Computed values

hydroxylated (0001) surface of hexagonal La2O3 with 10.0 OH groups per nm², F atom (bonded to La of the surface; accepting 2 H bonds from O) of reacted ClF3 (split into ClF2 (on La) and F (on La)), adsorbed at an areal density of 0.83/nm² | PBEsol ΔSCF on r2SCAN+rVV10 geometries (remark: its lab check passed, but had no case like this; one of several forms of this termination; the surface is metastable, as it has a lower form; other products may be lower; a little less sure, as it converged slowly) | core-level F 1s binding energy (from the vacuum level of the adsorbate-free surface, calibrated to one measured line) 687.49 eV
amorphous HfO2 with 6.7 F atoms/nm², surface F atom (bonded to Hf; accepting an H bond from O; 1.6 Å below the adsorbate-free surface's top heavy atom) beside intact adsorbed EtOH, adsorbed at an areal density of 0.84/nm² | r2SCAN ΔSCF on r2SCAN+rVV10 geometries (remark: its lab check passed, but had no case like this; one small patch, and a learned potential made the glass; the surface is metastable, as it has a lower form; a bond of the surface opens) | core-level F 1s binding energy (from the vacuum level of the adsorbate-free surface, calibrated to one measured line) 690.84 eV
amorphous Al2O3 with 7.2 F atoms/nm², F atom (bonded to C; one of 2 alike) of intact adsorbed CF2, adsorbed at an areal density of 0.90/nm² | r2SCAN ΔSCF on r2SCAN+rVV10 geometries (remark: its lab check passed, but had no case like this; one small patch, and a learned potential made the glass; the surface is metastable, as it has a lower form; at best metastable, as a reacted form is lower; less sure, as electrons probably drifted into a level that the hole pulls down) | core-level F 1s binding energy (from the vacuum level of the adsorbate-free surface, calibrated to one measured line) 696.28 eV